Calculated properties

| formula | space group | case | functional | result | lab value |
|---|---|---|---|---|---|
| Li2SiO3 | Cmc21 | +2.4% strain applied along the [010] axis | HSE06@PBE | calculated smallest direct gap 7.329 eV | - |
| C16H12Te2 | P21 | - | rVV10 | calculated smallest direct gap 1.892 eV | - |
| HgCd3S3Te | R3m | - | B3PW91 | calculated smallest direct gap 0.562 eV | - |
| delafossite AgGaO2 | R-3m | +1.5% biaxial strain parallel to (0001) | DFT-HSE06 | calculated smallest direct gap 3.445 eV; hole eff. mass (directional harmonic avg.) 0.949 mₑ; E(ε) − E(0) 4.848 meV atom⁻¹; average in-plane normal stress (+ tensile, − compressive) 4.394 GPa | unstrained AgGaO2 (β, cristobalite structure, Pna21): band gap = 2.18 eV |
| ScInC3N6 | Cm | - | DFT-HSE06 | calculated smallest direct gap 3.159 eV; median ħω of optical transitions 7.496 eV | - |
| Ba2CdO3 | I4/mmm | on the lattice of Sr2CdO3 | HSE12 | calculated smallest direct gap 4.296 eV; hole eff. mass (directional harmonic avg.) 0.841 mₑ | - |
| C14N2H6SeS | P1 | P = 6 GPa | HSE06+D3(BJ) | calculated smallest direct gap 2.114 eV | - |
| C12H28NiP2Se4 | P21/c | P = 3 GPa | DD-RSH-CAM | calculated smallest direct gap 5.379 eV | - |
| In4GaSb2As3 | Cm | -1% biaxial strain parallel to (100) | DFT-HSE06 | calculated smallest direct gap 0.222 eV | - |
| Au2AlGaSe4 | I-4 | - | r²SCAN0 | calculated smallest direct gap 1.560 eV; median ħω of optical transitions 5.933 eV | - |
| C5H5NO3S | P21/c | P = 6 GPa | r²SCAN+D3(BJ) | calculated smallest direct gap 3.125 eV | - |
| C7H5Sb | Pc | - | r²SCAN+D3(BJ) | calculated smallest direct gap 2.186 eV | - |
| MgTiS3 | C2/c | - | SCAN | calculated smallest direct gap 1.661 eV | - |
| BeCd2SSe2 | Cm | - | TASK | calculated smallest direct gap 2.713 eV | - |
| SnZnSeTe | P63mc | - | DFT-HSE06 | calculated smallest direct gap 1.310 eV; hole eff. mass (directional harmonic avg.) 0.259 mₑ | - |
| Zn8S6TeSe | Pm | - | N12-SX | calculated smallest direct gap 1.874 eV | - |
| HfSn2S4Se2 | P-3m1 | - | rev-vdW-DF2 | calculated smallest direct gap 1.073 eV | - |
| Pb3CdS4 | R-3m | - | PBE0 | calculated smallest direct gap 1.625 eV | - |
| C10H8I2N2Ni | C2/c | - | TASK | calculated smallest direct gap 1.511 eV | - |
| WMoSe3Te | P-3m1 | - | DFT-HSE06 | calculated smallest direct gap 1.467 eV | - |
| Rb3ReO4 | Imm2 | lattice fixed to that of Cs3ReO4 | DFT-HSE06 | calculated smallest direct gap 3.073 eV | - |
| CdZn4S2Se3 | R3m | +2.4% biaxial strain parallel to (0001) | M05 | calculated smallest direct gap 3.092 eV | - |
| LaSiTe3 | P-31m | - | RS-DDH | calculated smallest direct gap 1.692 eV | - |
| MgHgPb2P4 | I-4 | - | HSEsol | calculated smallest direct gap 0.191 eV | - |
| ScSF | P63/mmc | - | DFT-r2SCAN | calculated smallest direct gap 1.869 eV | - |
| Pb2HgSSe2 | Cmc21 | - | SCAN0 | calculated smallest direct gap 2.768 eV | - |
| MgCdHg2Se4 | I-42m | - | HSE12s | calculated smallest direct gap 1.207 eV | - |
| BaSrAg2Te2F2 | P4mm | - | CAM-B3LYP | calculated smallest direct gap 4.846 eV | - |
| Pb3ZrTi2O9 | Cmmm | at 6 GPa | DFT-r2SCAN | calculated smallest direct gap 2.488 eV | - |
| LiPO2 | P21/m | - | PBE0 | calculated smallest direct gap 5.579 eV | - |
| Sn3O4 | P21/c | - | DFT-HSE06 | calculated smallest direct gap 3.050 eV | - |
| CsNa2P | R3m | - | DFT-HSE06 | calculated smallest direct gap 0.666 eV | - |